| crystal | space group | method | remark | ΔEf [eV/atom] | experiment |
|---|---|---|---|---|---|
| LuTeSe₂O | P4/nmm, No. 129 | HSE06 hybrid DFT | doubtful: it includes the strain energy of another functional's geometry | -1.5 | - |
| Au6GaBi | Pmm2 | AM05 | doubtful: it includes the strain energy of another functional's geometry | 0.0 | - |
| Ni4Re | I4/m | DFT (PBEsol) | - | -0.1 | - |
| CsHSe | P2₁/m, No. 11 | DFT (PBEsol) | - | -0.7 | CsHSe (Pm-3m): formation enthalpy = -0.53 eV/atom (298 K) |
| BaSr3Ce2O6 | C2 | DFT (PBEsol) | - | -2.7 | - |
| Ag₂CuSiSe₄ | I4̄2m, No. 121 | SevenNet-0 (machine-learned potential) | - | -0.2 | - |
| NbGe₂ | Pnma, No. 62 | optB88-vdW | doubtful: it includes the strain energy of another functional's geometry | -0.1 | NbGe2 (P6222): formation enthalpy = -20.8 kcal/mol (298 K) |
| BaAg₂TiSSe₃ | Cm, No. 8 | r²SCAN-L | - | -1.1 | - |
| Co₃Mn₂Pd₂Ni | P4̄m2, No. 115 | DFT (PBEsol) | - | 0.1 | - |
| ordered Ga₀.₆₂₅Al₀.₃₇₅N | R3m, No. 160 | r2SCAN meta-GGA | - | -1.0 | - |
| ordered In₀.₂₅Al₀.₇₅As₀.₂₅Sb₀.₇₅ | R3m, No. 160 | DFT (PBEsol) | - | -0.1 | - |
| ordered CdSe₀.₆₂₅S₀.₁₂₅Te₀.₂₅ | F222, No. 22 | r2SCAN meta-GGA | - | -0.6 | - |